formula; space group; theory; elastic shear modulus [GPa]; E [GPa]; experiment
Co2Ta9S6; P-62m, No. 189; r²SCAN; 63; 165; -
Ni2Si; Pnma; r²SCAN; 73; 197; Young's modulus 160.88 GPa